Computed values

Within r²SCAN with spin–orbit coupling, CrCoP$_2$ (Pmc2$_1$, #26) is found to have an anisotropy constant K of 0.037 MJ/m³ and a MCA energy of 0.011 meV per magnetic atom.

An antimony-on-niobium antisite in stibiocolumbite (NbSbO$_4$) (under the most favorable growth conditions for the defect) was studied in r²SCAN with HSE06 band edges (remark: further charges may be stable), where its defect formation energy at the valence band maximum (q = 0) equals 0.10 eV.